Computed values

crystal; symmetry; system; functional; calculated minimum direct band gap [eV]
InBAs2; R3m; (11-20) surface, 7.6 Å film; LDA; 0.665
HPbOBr (100); Pnma; 7.3 Å film; HSE06; 4.230
SnGeSeTe (010); R3m; 8.4 Å film; optB88-vdW; 0.722
LiBC5 (010); Amm2; 7.6 Å film; PBEsol; 1.588